DFT results

[PET-OMat-S (machine-learned potential)] TaNbCN [P3m1]: bulk modulus B0 = 302 GPa
[PET-OMat-S (machine-learned potential)] CaTe [Pm-3m]: E − E_rocksalt = 307.1 meV per atom
[r2SCAN] Sn2C3Si3 [Cm], +2.25% uniaxial strain along [001], other dimensions held: electronic DOS in a window of about ±0.2 eV centered on the Fermi energy = 0.126 states/eV per atom, energy difference ΔE with respect to the unstrained lattice = 6.365 meV per atom, axial stress under uniaxial loading (tensile positive) = 5.908 GPa
[PBE] rutile TiO2, at 7.5 GPa (remark: without LO-TO splitting): highest Γ-point phonon frequency = 809 cm^-1 [measured: TiO2 (rutile, P42/mnm) at ambient pressure: highest zone-centre phonon = 826 cm⁻¹ (Raman-active B2g mode)]
[PBEsol] TaVSe5 [I4mm], at 4 GPa: a-axis length = 6.601 Å, c-axis lattice parameter = 10.52 Å, crystal density = 4.540 g/cm³, mean nearest-neighbor separation = 2.278 Å, minimum first-shell coordination distance d_min of Ta = 2.305 Å, distance from tantalum to the furthest atom in its first coordination sphere = 2.417 Å
[PBE] Al3Mo2 [Fmmm]: computed Eg = 0.0 eV
[r2SCAN] Co3Ni4Sn4 [P3m1] (remark: doubtful: it includes the strain energy of another functional's geometry): E_form = 0.1 eV per atom
[HSE06@PBE] Mg3Cd3S5Se [P3m1]: computed direct gap Eg,dir = 2.532 eV
[SCAN] Zr2CSn MAX phase [P63/mmc], -0.75% biaxial strain in the (0001) plane: electronic DOS in a window of about ±0.2 eV centered on the Fermi energy = 0.391 states/eV per atom
[PBE] Hf2VC3 [C2/m], uniaxial strain ε = -2% along [010]: electronic DOS in a window of about ±0.4 eV centered on the Fermi energy = 0.368 states/eV per atom, energy difference ΔE with respect to the unstrained lattice = 6.398 meV per atom, axial stress under uniaxial loading (tensile positive) = -9.108 GPa
[LDA] CdSn2ZnO4 [Imm2], at 3 GPa: electron effective mass m* = 0.65 m_0
[HSE06] RbFeH4 [P4/mmm] (remark: not the ground state): net spin moment = 0.0 μB/atom
[PBE] La2ScTiO6 [P4/mmm], at 1.5 GPa: a-axis length = 5.662 Å, c-axis lattice parameter = 4.009 Å, crystal density = 6.029 g/cm³, mean nearest-neighbor separation = 2.145 Å, minimum first-shell coordination distance d_min of O = 1.954 Å, distance from oxygen to the furthest atom in its first coordination sphere = 2.049 Å
[PBE] Cs4Au6S5 [P31m], +1.5% [0001] uniaxial strain, lateral dimensions fixed: computed Eg = 2.3 eV
[optB86b-vdW] SnZr2CGe2 [P3m1]: volume per atom = 22 Å^3/atom
[PBE+D3(BJ)] SnSiO4 [F222], -2% equibiaxial strain in (001): electron effective mass m* = 0.61 m_0
[r2SCAN] MoMn3Zn4 [P4/mmm]: electronic DOS in a window of about ±0.2 eV centered on the Fermi energy = 0.533 states/eV per atom, DOS spin polarization near EF = -14.75 %, maximum atom-resolved spin moment = 3.559 μB
[PBE] H2CdGeO4 [Pm], -2% equibiaxial strain in (001): computed Eg = 1.5 eV
[PBEsol+D3] Cs2CdPbBr6 [Fm-3m]: E_form = -1.6 eV per atom
[PBE+D3(BJ)] NiTe [R-3m]: computed Eg = 0.0 eV
[PET-OMat-S (machine-learned potential)] TaNbI8 [P422] (remark: doubtful: it relaxed to a cell whose proportions differ from the given one's by over 8%): softest optical mode frequency at q = 0 (negative if unstable) = -88.33 cm^-1
[PET-OMat-S (machine-learned potential)] Zn2SSe [P3m1], -3% equibiaxial strain in (0001): energy difference ΔE with respect to the unstrained lattice = 16.79 meV per atom, mean in-plane stress σ∥ (positive = tensile) = -4.246 GPa
[LDA] VPd3 [Fmmm]: net spin moment = 0.0 μB/atom
[PBEsol] TiCoAl2 [P4/mmm]: a-axis length = 3.770 Å, c-axis lattice parameter = 3.838 Å, crystal density = 4.894 g/cm³, mean nearest-neighbor separation = 2.666 Å
[PBE] Y2Fe5Ni5 [Amm2], +1% biaxial strain in the (001) plane: distance from yttrium to the furthest atom in its first coordination sphere = 3.239 Å, out-of-plane strain ε⊥ for the (001) orientation = -0.916 %
[PET-OMat-S (machine-learned potential)] VWN2 [Pmm2]: volume per atom = 10 Å^3/atom
[r2SCAN+D3(BJ)] WMoS3Se [Cm], +0.75% equibiaxial strain in (100): volume per atom = 19 Å^3/atom
[r2SCAN] wurtzite GaBi (remark: doubtful): electronic DOS in a window of about ±0.2 eV centered on the Fermi energy = 0.033 states/eV per atom
[PBE] CoCuAl [I4mm], fixed CoAgAl cell (remark: doubtful): electronic DOS in a window of about ±0.2 eV centered on the Fermi energy = 0.597 states/eV per atom
[revPBE] PtAl2 [P-3m1]: electronic DOS in a window of about ±0.2 eV centered on the Fermi energy = 0.357 states/eV per atom
[PET-OMAD-S (machine-learned potential)] AlB2-type ZrB2: softest optical mode frequency at q = 0 (negative if unstable) = 441.5 cm^-1
[PBEsol] Heusler MnFe2Al [Fm-3m] (remark: not the ground state): volume per atom = 11 Å^3/atom